[r²SCAN] MoNi [#123], biaxially strained by -0.8% in the (001) plane: density of states within about 0.2 eV of the Fermi level = 1.016 states/eV per atom, mean Fermi velocity = 4.067 10⁵ m/s, energy relative to the unstrained cell = 1.881 meV/atom, mean in-plane stress, positive in tension = -2.087 GPa
[GGA-PBEsol] TaNbP2 [Pmm2], -1% biaxial strain in the (010) plane: density of states within about 0.2 eV of the Fermi level = 0.108 states/eV per atom, energy relative to the unstrained cell = 3.410 meV/atom, mean in-plane stress, positive in tension = -3.393 GPa